the gas-phase ligand exchange Ru(CH3)Cp(CO)2 + GeH4 → RuHCp(CO)2 + GeH3CH3 / ωB97X-D3(BJ) / molar entropy of the transition structure for elementary step 1 of 2 on the singlet PES relative to the separated reactants (298 K, 1 bar): -146.1 J/(mol K) / ΔE_ZPE (separated reactants → transition state of singlet step 1 of 2): 2.7 kJ mol⁻¹
the gas-phase ligand exchange Rh(C2H4)2(acac) + AlCl3 → Rh(C2H4)2Cl + Al(acac)Cl2, acac: acetylacetonate / ωB97X-D3(BJ) / molar entropy of the transition structure for elementary step 2 of 2 on the singlet PES relative to the separated reactants (298 K, 1 bar): -189.5 J/(mol K) / ΔE_ZPE (separated reactants → transition state of singlet step 2 of 2): 5.4 kJ mol⁻¹
gas-phase ligand exchange Ti(CH3)2Cp2 + AlCl3 → Ti(CH3)2CpCl + AlCpCl2 / ωB97X-D3(BJ) / molar entropy of the transition structure for elementary step 2 of 2 on the singlet PES relative to the separated reactants (298 K, 1 bar): -156.6 J/(mol K) / ΔE_ZPE (separated reactants → transition state of singlet step 2 of 2): -6.3 kJ mol⁻¹
gas-phase ligand exchange MoCp2Cl2 + AlCl3 → MoCpCl3 + AlCpCl2 / ωB97X-D3(BJ) / transition-state entropy at 298 K and 1 bar relative to the separated reactants, triplet path, step 1 of 2: -167.9 J/(mol K) / ΔZPE‡ of step 1 of 2, triplet, vs. separated reactants: -5.1 kJ mol⁻¹
vapor-phase conversion of Ta(CH₃)₃Cl₂ and Zn(C₂H₅)₂ into Ta(C₂H₅)(CH₃)₂Cl₂ and Zn(C₂H₅)(CH₃) by exchange of ligands / ωB97X-D3(BJ) / molar entropy of the transition structure for elementary step 2 of 2 on the singlet PES relative to the separated reactants (298 K, 1 bar): -206.6 J/(mol K) / ΔE_ZPE (separated reactants → transition state of singlet step 2 of 2): 6.9 kJ mol⁻¹
the gas-phase ligand exchange Co(acac)2 + BCl3 → Co(acac)Cl + BCl2OC(CH3)(CHC(CH3)(O)), acac: acetylacetonate / ωB97X-D3(BJ) / transition-state entropy at 298 K and 1 bar (relative to the separated reactants, quartet path, step 2 of 2): -154.9 J/(mol K) / zero-point contribution to the transition-state enthalpy (relative to the separated reactants, quartet path, step 2 of 2): 2.8 kJ/mol
gas-phase ligand exchange Rh(MeCp)(chd) + AlCl3 → Rh(chd)Cl + Al(MeCp)Cl2, chd: 1,3-cyclohexadiene / ωB97X-D3(BJ) / molar entropy of the transition structure for elementary step 1 of 2 on the singlet PES relative to the separated reactants (298 K, 1 bar): -188.5 J/(mol K) / ΔE_ZPE (separated reactants → transition state of singlet step 1 of 2): 1.0 kJ mol⁻¹
gas-phase ligand metathesis of allyldicarbonyl(cyclopentadienyl)molybdenum with GeH₄ giving dicarbonyl(cyclopentadienyl)hydridomolybdenum and GeH₃CH₂CHCH₂ / ωB97X-D3(BJ) / molar entropy of the transition structure for elementary step 1 of 2 on the singlet PES relative to the separated reactants (298 K, 1 bar): -121.4 J/(mol K) / ΔE_ZPE (separated reactants → transition state of singlet step 1 of 2): -0.7 kJ mol⁻¹
vapor-phase conversion of RhCl(PF₃) into RhH(GeH₃)Cl(PF₃) via GeH₄ oxidative addition / ωB97X-D3(BJ) / transition-state entropy at 298 K and 1 bar relative to the separated reactants, triplet path, step 2 of 2: -128.1 J/(mol K) / ΔZPE‡ of step 2 of 2, triplet, vs. separated reactants: -2.4 kJ mol⁻¹
gas-phase ligand exchange Ru(dmpd)2 + AlCl3 → Ru(dmpd)Cl + Al(dmpd)Cl2, dmpd: 2,4-dimethylpentadienyl / ωB97X-D3(BJ) / molar entropy of the transition structure for elementary step 1 of 2 on the singlet PES relative to the separated reactants (298 K, 1 bar): -186.2 J/(mol K) / ΔE_ZPE (separated reactants → transition state of singlet step 1 of 2): 3.2 kJ mol⁻¹
the gas-phase ligand exchange Ir(hfac)(CO)2 + AlCl3 → IrCl(CO)2 + Al(hfac)Cl2, hfac: hexafluoroacetylacetonate / ωB97X-D3(BJ) / molar entropy of the transition structure for elementary step 1 of 2 on the singlet PES relative to the separated reactants (298 K, 1 bar): -188.6 J/(mol K) / ΔE_ZPE (separated reactants → transition state of singlet step 1 of 2): 1.7 kJ mol⁻¹
the gas-phase ligand exchange Ti(CH3)Br3 + Al(CH3)3 → Ti(CH3)2Br2 + Al(CH3)2Br / ωB97X-D3(BJ) / molar entropy of the transition structure for elementary step 1 of 2 on the singlet PES relative to the separated reactants (298 K, 1 bar): -181.3 J/(mol K) / ΔE_ZPE (separated reactants → transition state of singlet step 1 of 2): 5.4 kJ mol⁻¹
vapor-phase conversion of MoH(O)₂Br and AlH₃ into MoH₂(O)₂ and AlH₂Br by exchange of ligands / ωB97X-D3(BJ) / molar entropy of the transition structure for elementary step 1 of 2 on the singlet PES relative to the separated reactants (298 K, 1 bar): -158.8 J/(mol K) / ΔE_ZPE (separated reactants → transition state of singlet step 1 of 2): 10.7 kJ mol⁻¹
gas-phase protolysis Ru(CH3)Cp(CO)2 + HBr → RuCpBr(CO)2 + CH4 / ωB97X-D3(BJ) / molar entropy of the transition structure for elementary step 1 of 2 on the singlet PES relative to the separated reactants (298 K, 1 bar): -139.5 J/(mol K) / ΔE_ZPE (separated reactants → transition state of singlet step 1 of 2): -1.3 kJ mol⁻¹